{"formula": "Cmcm YSi(010)/Fm-3m Co2MnSi(110)", "xc": "r2SCAN+rVV10", "work of separation [J/m²]": 2.37, "shortest distance across [Å]": 2.62, "contact potential [eV]": -2.35}
{"formula": "V(110)/V2C(110) interface", "xc": "r2SCAN+rVV10", "work of separation [J/m²]": 5.06, "work of adhesion (at most twice the metal's surface energy) [J/m²]": 5.06, "contact angle [degrees]": 43.0, "spacing [Å]": 1.64}
{"formula": "P6_3mc AlN(10-10)/F-43m GaN(100), coincidence cell 2", "xc": "r2SCAN+rVV10", "work of separation [J/m²]": 2.61, "shortest distance across [Å]": 1.75, "interface dipole [eV]": 0.941}
{"formula": "P42/nmc ZrO2(100) on R-3c Ba3W2O9(01-12)", "xc": "r2SCAN+rVV10", "work of separation [J/m²]": 1.02, "shortest distance across [Å]": 2.12, "interface dipole [eV]": -0.129}